Computed values

Q: What does B3LYP-D4/C-PCM give for the third intermediate in the aqueous cleavage of the Si-N bond of Si(NH2)3-NHSiH3 (a cluster model of silicon nitride) by HF2⁻ with NH4⁺ (3 further explicit waters, etchant at 1 mol/L, its parts already together, associative path; at this point: adduct)?
A: The Si-N bond distance (bond to the leaving group) is 2.042 Å, the new Si–F bond length is 1.722 Å and the angle between the newly bound group and the leaving group at the reaction center is 180 °.

Q: What does harmonic transition-state theory on RPBE//rev-vdW-DF2 give for the decomposition of CH<sub>3</sub>CH<sub>2</sub>OH* to CH<sub>3</sub>CHOH* + H* on the (0001) surface of ruthenium precovered with ethylbenzene at 1.3 molecules per square nanometer (1.59 nm² cell, PhEt: ethylbenzene) (remark: the reactant is unbound in this method, so this means little)?
A: The 200 °C forward rate constant, log10(k/s⁻¹) is 0.6, the 300 °C forward rate constant, log10(k/s⁻¹) is 2.7 and the 400 °C forward rate constant, log10(k/s⁻¹) is 4.2.

Task: estimate the r²SCAN result for an O atom (bonded to 2 In and 1 Ga; 3.82 Å from the defect) at interstitial H (charge +1; as a hydroxyl; nearest metals Zn at 2.4 Å, Ga at 2.5 Å, Ga at 2.6 Å, In at 2.8 Å and In at 3.0 Å) in underdense amorphous InGaZnO<sub>4</sub> of density 4.75 g/cm³ (remark: such values missed their lab check; a learned potential made the glass; includes a lasting rearrangement of the glass).
Answer: ¹⁷O quadrupole coupling constant (C_Q) 4.73 MHz and asymmetry parameter of the nuclear quadrupole interaction 0.43

Q: What does r²SCAN give for F on O's site in amorphous In-Ga-Zn oxide (In:Ga:Zn = 5:1:3) (at an O site originally bonded to Ga at 1.88 Å, In at 2.16 Å, In at 2.18 Å, In at 2.23 Å, Fermi level at the conduction band minimum, against ½F2 and ½O2) (remark: a learned potential made the glass; not checked against measurements; one site in one model)?
A: The formation energy in charge state +1 is -1.52 eV.

Task: estimate the binary-encounter-Bethe (BEB) theory on Hartree-Fock orbitals with an ωB97M-V threshold result for gaseous AsOBr2 (name: dibromooxoarsenic) (remark: not checked against measurements; its ionization threshold is unsure).
Answer: total electron-impact ionization cross section at 12 eV 0.256 Å², total electron-impact ionization cross section at 15 eV 1.84 Å², total electron-impact ionization cross section at 20 eV 4.68 Å², total electron-impact ionization cross section at 30 eV 8.37 Å², total electron-impact ionization cross section at 50 eV 11.2 Å² and total electron-impact ionization cross section at 70 eV 11.6 Å²

Q: What does r2SCAN on r2SCAN+rVV10 geometries give for a surface Mo atom (bonded to H and 10 Mo, and to Hf of the adsorbate; 0.1 Å above the adsorbate-free surface's top heavy atom) beside reacted HfCp2Me2 (split into C11H13Hf (on Mo) and CH3 (on Mo)) on clean (110) surface of molybdenum (adsorbed at an areal density of 0.89/nm²) (remark: other products may be lower)?
A: The Bader charge on Mo in the ground state is 0.10 e and the Bader atomic charge q(Mo) in the core-hole final state, hole charge counted is -0.34 e.

Q: What does r2SCAN+rVV10 give for SiHCl<sub>3</sub> adsorbed on monolayer MoS<sub>2</sub> (freestanding) (adsorbed as the whole molecule, 0.72 per square nanometre)?
A: The shortest adsorbate-surface Cl(ads)···S(surf) contact (non-bonded) is 3.72 Å, the largest adsorption-induced change in Si-Cl bond length is 0.001 Å and the largest adsorption-induced change in Si-H bond length is 0.000 Å.

Q: What does PBEsol give for polar orthorhombic (Pca21) Hf0.5Zr0.5O2 with Te on 3.12% of the cation sites (stress-free, one quasi-random Zr16Hf15TeO64 cell, uniform polarization reversal through the tetragonal structure) (remark: the same calculation in r2SCAN+rVV10 missed its lab check; real films switch at far lower fields)?
A: The intrinsic coercive field from max. dE/dP along the path, forward switching is 16.7 MV/cm and the E<sub>c</sub>,int from the path's maximum slope, backward direction is 16.3 MV/cm.

Task: estimate the r2SCAN+rVV10 result for perovskite CaTiO<sub>3</sub> with 1 Mg and 2 Ta both substituting for Ti per 8 formula units (minimum-energy configuration among those examined, symmetry P1, at zero applied stress) (remark: not checked against measurements).
Answer: computed bandgap energy 2.77 eV

Q: What does r²SCAN give for zb-Al<sub>0.67</sub>Sc<sub>0.33</sub>N:Hf with Hf on 6.25% of cation sites and compensating cation vacancies on 2.08% (no applied stress, one SQS realization with cell contents Al<sub>28</sub>Sc<sub>16</sub>Hf<sub>3</sub>N<sub>48</sub>) (remark: not checked against measurements)?
A: The lattice parameter a is 4.582 Å.

Task: estimate the PBE0-D3(BJ) result for the gas-phase reaction As(iBu)Cl2 → AsCl2 + iBu.
Answer: bond dissociation enthalpy (BDE) at 298 K 250.5 kJ mol⁻¹ and ΔrS(298 K, 1 bar) 190 J/(mol K)

Task: estimate the PBE0-D3(BJ)//ωB97X-D3(BJ) result for the production of NH<sub>2</sub>⁻ plus GeF by dissociative attachment of a free electron to vapor-phase GeF(NH<sub>2</sub>) (remark: not checked against measurements).
Answer: thermodynamic threshold energy at 0 K 3.25 eV

Task: estimate the transition-state theory on optB88-vdW//r2SCAN+rVV10 result for MoOCl4 adsorbed on amorphous SiO<sub>2</sub> with 4.1 Si-CH<sub>3</sub> groups/nm² (cell footprint 1.45 nm²) (remark: not checked against measurements; one patch of a glass that a learned potential made; the slab may have a lower form).
Answer: Arrhenius activation energy of molecular desorption at 250 °C 0.71 eV, log10 of the first-order rate constant for molecular desorption in s⁻¹ at 150 °C 8.4, log10 of the first-order rate constant for molecular desorption in s⁻¹ at 250 °C 10.0, log10 of the first-order rate constant for molecular desorption in s⁻¹ at 350 °C 11.1 and log10 of the first-order rate constant for molecular desorption in s⁻¹ at 450 °C 11.8

Q: What does HSE06-D3(BJ)//r2SCAN+rVV10 give for the reaction F* + MoCl5 → Cl* + MoFCl4 on a-Si<sub>3</sub>N<sub>4</sub> with 4.3 F/nm² and 4.3 NH/nm² (cell footprint 1.16 nm²) (remark: not checked against measurements; its edge-sharing tetrahedra may be unusually reactive; one patch of a glass that a learned potential made; the slab has a lower form)?
A: The reaction energy from the separated reactants to the adsorbed products is -0.27 eV, the ΔE<sub>rxn</sub> (separated reactants → separated products) is 0.42 eV and the product desorption energy is 0.69 eV.

Task: estimate the r2SCAN-D4//ωB97X-D3(BJ) result for the gas-phase dipolar dissociation e⁻ + Ru(CO)<sub>2</sub> → Ru(CO)⁻ + CO⁺ + e⁻ (remark: not checked against measurements).
Answer: thermodynamic threshold energy at 0 K 14.70 eV

Task: estimate the optB88-vdW//r2SCAN+rVV10 result for the reaction AlMe3 → C3H8Al* + H* (by C-H scission, on the surface's metal atoms; AlMe3 = trimethylaluminium) on clean (100) surface of TiN (cell footprint 1.16 nm²) (remark: r2SCAN+rVV10 missed its lab check on barriers).
Answer: activation barrier from the adsorbed state 1.89 eV and transition-state energy relative to the separated reactants -0.01 eV